ReV (#74); HSE03; calculated electronic band gap: 0.0 eV
MgOSc₃ (#65); DFT (r2SCAN); volume per atom: 18 Å^3/atom